Calculated properties

## a single Ag adatom at a B step (with a triangular microfacet) of Os(0001)
r2SCAN+rVV10 results
remark: this method missed its lab check on barriers
upper-terrace surface diffusion activation energy, hop mechanism: 0.093 eV
ledge diffusion barrier, hopping at the foot of the step: 0.389 eV
step-descent barrier by hopping, from the upper step edge: 0.451 eV
ΔEES for the hopping mechanism, ETS(descent) − ETS(terrace): 0.366 eV